Within optB88-vdW//rev-vdW-DF2, H2/Rh(211) precovered with hfac at a density of 2.2 nm⁻² (1.78 nm² cell, hfac: hexafluoroacetylacetonate) (remark: the same calculation in rev-vdW-DF2 missed its lab check on clean surfaces; it may split as it lands; the search may have missed a lower arrangement of the layer; the clean surface's cell may differ in width) is found to have a ΔΔE_ads vs. clean surface (positive = weaker binding) of 0.29 eV.